Task: estimate the r²SCAN result for diffusion of the O interstitial or interstitialcy along the Σ13 (31-40) twin boundary in WC-type TaN (remark: not checked against measurements).
Answer: segregation energy relative to the same defect in bulk TaN (negative = favourable) -3.70 eV